DFT results

DFT-HSE06 gives near-interface V_Ge in a SiO₂/Si₀.₅Ge₀.₅(001) stack (Si₀.₅Ge₀.₅ strained to the Si lattice) (6.2 Å into Si₀.₅Ge₀.₅ from interface 2, local environment 2 Ge + 2 Si) (remark: one site in one model; one charge is only metastable; not converged with the cell's size; this method missed its lab check) an optical (vertical) defect level for charge +1 → 0, referenced to the valence band edge of Si₀.₅Ge₀.₅ of -0.02 eV, a reorganization energy in the final charge state, q = +1 → 0 of 0.29 eV and a mass-weighted displacement ΔQ between charge states +1 and 0 of 8.9 amu^½ Å.